First-principles data

We ran rev-vdW-DF2 on V<sub>3</sub>MoS<sub>4</sub>Se<sub>4</sub> (P3m1) and found that its heat of formation is -0.80 eV/atom.